Compound; System; Functional; Remark; E_B(Ga 2p) − ⟨E_B(Ga 2p, defect-free film)⟩ [eV]
low-density amorphous InGaZnO₄ (5.24 g/cm³); "Ga atom (with a share of the trapped electrons; neighbours O at 1.85, 1.86 and 1.97 Å; nearest metal Ga at 2.67 Å; 1.67 Å from the defect) at an O vacancy (charge 0; the missing O was bonded to 2 Ga and 1 Zn; nearest metals Ga at 1.6 Å, Ga at 1.7 Å, Zn at 2.6 Å, Ga at 3.3 Å and Zn at 3.5 Å)"; HSE06 ΔSCF on r2SCAN geometries; "not checked against measurements; a learned potential made the glass"; -0.27